Computed values

formula	symmetry	case	method	remark	net magnetization [Bohr magnetons per atom]
Cs$_{4}$V$_{2}$S$_{5}$	#8	-	r²SCAN	-	0.4
MnFe$_{2}$Pt$_{4}$Ni$_{5}$	#99	under uniaxial strain of +3% in the [001] direction	GGA-PBEsol	-	1.2
HfVGeO$_{6}$	#156	external pressure of 10 GPa	GGA-PBE	-	0.1
MgMnSeTe	#6	-	GGA-PBE	-	0.0
Ru$_{2}$CoNi	#10	using the Fe$_{2}$CoNi cell parameters	GGA-PBEsol	-	0.2
CoNiTi2O6	R3	+1.2% uniaxial strain along [0001]	HSE03	not the ground state	0.5
FePtPdNi	#10	under uniaxial strain of +1.5% in the [100] direction	GGA-PBE	-	1.1
Fe$_{2}$Co$_{3}$Pt$_{3}$	#99	under uniaxial strain of +0.5% in the [100] direction	LDA	-	1.4
Ni4FeRu3	R-3m	-	GGA-PBEsol	-	0.6
VTaTe$_{4}$	#10	-	GGA-PBEsol	-	0.2
Mn$_{6}$ZnGeC$_{2}$	#123	under uniaxial strain of +1.5% in the [001] direction	GGA-PBE	-	0.8
Ca$_{2}$RuNbO$_{6}$	#87	using the Sr$_{2}$RuNbO$_{6}$ cell parameters	LDA	-	0.1
TaVO$_{4}$	#65	external pressure of 5 GPa	GGA-PBE	-	0.3
VNbO$_{4}$	#65	-	vdW-DF-C09	-	0.3
K$_{2}$Bi$_{2}$Co$_{2}$O$_{7}$	#12	-	r²SCAN	-	0.0
Fe$_{8}$Co$_{5}$Pd$_{3}$	#35	-	GGA-PBE	-	2.0